Simulation summary

Q: What does the study of adsorption in BEEF-vdW (on RPBE's structures) give for Cu<sub>4</sub>Be(105) surface in I4/mmm (slab: large)?
A: The Bayesian error estimate σ for the adsorption energy of chlorine (BEEF-vdW) is 0.16 eV, the BEEF-vdW uncertainty in the adsorption energy of OH is 0.33 eV and the Bayesian error estimate (BEEF-vdW) for the difference in chlorine and OH adsorption energies is 0.23 eV.

Task: estimate the the study of adsorption in BEEF-vdW (on RPBE's structures) result for Ti<sub>2</sub>MoB<sub>6</sub>(11-21) surface in P6/mmm (slab: large).
Answer: Bayesian error estimate σ for the adsorption energy of chlorine (BEEF-vdW) 0.13 eV, BEEF-vdW uncertainty in the adsorption energy of OH 0.20 eV and Bayesian error estimate (BEEF-vdW) for the difference in chlorine and OH adsorption energies 0.12 eV